Computed values

Ta6Cr2FeCo3 (space group Immm)
functional: r2SCAN
calculated Eg: 0.00 eV